DFT results

PBEsol gives HfMoGe (space group #62) (+1% equibiaxial strain in (010)) a lowest optical phonon at the zone centre (negative if imaginary) of 80.10 cm⁻¹. PBEsol predicts that Cs2PdS2 (space group #71) has a volume of 28.0 Å³/atom. r²SCAN gives tetragonal silver cadmium iodide (space group #121) a lattice constant a of 6.516 Å, a lattice constant c of 12.71 Å, a density of 5.143 g/cm³, a mean distance to the nearest neighbour of 2.829 Å, a shortest distance from Ag to its first shell of neighbours of 2.846 Å and a longest distance from Ag to its first shell of neighbours of 2.846 Å. PBEsol gives HgV2O6 (space group Amm2) a lowest optical phonon at the zone centre (negative if imaginary) of 20.42 cm⁻¹. HSE06 predicts that SrLa2Au (space group #99) (remark: doubtful) has a mean Fermi velocity of 2.534 10⁵ m/s. Tersoff (force field) gives ordered Ge0.125Si0.875 (space group #8) a volume of 20.3 Å³/atom. MACE-MPA-0 (machine-learned potential) gives TiNiGe (space group #62) ([010] axis strained uniaxially by -2%) (remark: without LO-TO splitting) a highest zone-center phonon frequency of 287 cm-1. HSE06 gives antimony phosphate (space group #63) a calculated smallest direct gap of 5.185 eV.